Computed values

[HSE06] V_O + F near the interface of a-HfO2 on a-Al2O3, 0.9 Å into the amorphous HfO2 from interface 1 (remark: one site in one model): net spin magnetic moment in charge state +1 = 0.00 Bohr magnetons, shortest bond length of the F atom, to Al, charge state +1 = 1.795 Å, IAO partial charge on F (charge state +1) = -0.49 e